1. BaZnBr4 in I4_1/amd: r2SCAN+rVV10 E_f -1.74 eV atom⁻¹
2. Na4SnO3 in P-1: GGA-PBE magnetic moment per atom 0.00 μ_B/atom